Calculated properties

| crystal | space group | system | functional | remark | result | measured |
|---|---|---|---|---|---|---|
| wurtzite zinc oxide (10-10) surface | P6_3mc | film thickness 5.7 Å | SevenNet-l3i5+D3(BJ) (machine-learned potential) | - | surface energy 1.08 J/m² | - |
| WC | Immm | under -1.5% of biaxial strain in the (110) plane | PBEsol | - | lattice constant a 3.026 Å; lattice constant b 3.115 Å; lattice constant c 4.280 Å | - |
| Ge6SiC | P3m1 | - | PET-OMAD-S (machine-learned potential) | - | volume 19.5 Å³ per atom | - |
| In4AlPAs4 | R3m | (11-20) surface, 4.3 Å film | PBE | - | ionization potential 5.28 eV | - |
| SnSi2Ge3 (100) surface | Pmn2_1 | H-passivated thin film, t = 6.1 Å | PBEsol | - | electron affinity 3.34 eV | - |
| Pb4S2SeTe | P-1 | neutral Se-site vacancy (V_Se), 32-atom supercell, referenced to the pure elements | PBE | doubtful: it includes the strain energy of another functional's geometry | formation energy 1.97 eV | - |
| Mo2SSe3 | P3m1 | neutral Mo-site vacancy (V_Mo) (next to 3 S and 3 Se), 24-atom supercell, referenced to the pure elements | MACE-MPA-0+D3(BJ) (machine-learned potential) | - | formation energy 4.44 eV | - |
| In2SeS | Cm | - | SevenNet-l3i5+D3(BJ) (machine-learned potential) | - | volume 28.2 Å³ per atom | - |
| Ge3Bi3Sb2AsSe12 | - | 2D sheet | PBE | doubtful | work function 4.86 eV | - |
| NaAlSi | P4/nmm | Ge substitutional on Al (Ge_Al), substitution level 1/8 | PBEsol | - | density of states within about 0.4 eV of the Fermi level 0.176 states/eV per atom | - |
| Mn2GaAl | Pmmm | - | PBEsol | - | net magnetic moment 1.21 μB per atom | - |
| Ni2Cu3 | C2/m | - | EAM (force field) | - | bulk modulus 154 GPa | - |
| VSnSe4 | C2/m | - | r²SCAN+rVV10 | - | density of states within about 0.2 eV of the Fermi level 0.548 states/eV per atom; spin polarisation near the Fermi level 49.36 %; largest spin moment on one atom 1.437 μB | - |
| PtCu3 | Pm-3m | - | PBEsol | - | density of states within about 0.4 eV of the Fermi level 0.430 states/eV per atom | - |
| Ru2CoNi3Al6 | Cmmm | - | SevenNet-l3i5 (machine-learned potential) | - | lowest optical phonon at the zone centre (negative if imaginary) 110.8 cm⁻¹ | - |
| fcc palladium | - | - | LDA (VWN) | - | density of states within about 0.4 eV of the Fermi level 1.806 states/eV per atom | - |
| epsilon-iron monosilicide (001) surface | P2_13 | film thickness 4.4 Å | PBE | doubtful | calculated band gap 0.00 eV | bulk FeSi (B20, P213): band gap = 0.06 eV (approximate value) |
| Pb2Sc2Se5 | P-3m1 | I substitutional on Se (I_Se) (next to 3 Sc), substitution level 1/20 | LDA | doubtful: it includes the strain energy of another functional's geometry | substitution energy -0.39 eV | - |
| CrNi3 (11-20) surface | P-6m2 | film thickness 7.4 Å | PBEsol | doubtful | density of states within about 0.2 eV of the Fermi level 1.582 states/eV per atom; spin polarisation near the Fermi level -27.07 %; largest spin moment on one atom 2.335 μB | - |
| In3As2Sb | P3m1 | neutral As-site vacancy (V_As) (site 1 of 4), supercell of 36 atoms | LDA | doubtful | net spin moment of the cell 0.269 μB; largest spin moment on one atom 0.044 μB | - |
| vanadium diselenide | P-3m1 | - | r2SCAN | - | density of states within about 0.2 eV of the Fermi level 0.434 states/eV per atom; mean Fermi velocity 2.567 10⁵ m/s; spin polarisation near the Fermi level 50.77 %; largest spin moment on one atom 1.200 μB | - |
| AlGaAs2 | Cm | Ge substitutional on Ga (Ge_Ga) (site 3 of 3), substitution level 1/9 | SevenNet-0 (machine-learned potential) | - | substitution energy 0.77 eV | - |
| Cd3Zn3S5Se | P3m1 | neutral antisite Zn on the Cd sublattice (Zn_Cd) (site 3 of 3), supercell of 36 atoms | HSE06@PBE | - | calculated widest gap near the Fermi level 1.526 eV; calculated gap between filled and empty levels 1.526 eV | - |
| InAlPSb (11-20) surface | R3m | film thickness 8.5 Å | r2SCAN | - | mean distance to the nearest neighbour 2.467 Å; distance between the film's outermost nuclei 7.221 Å; shortest distance between two atoms 2.308 Å | - |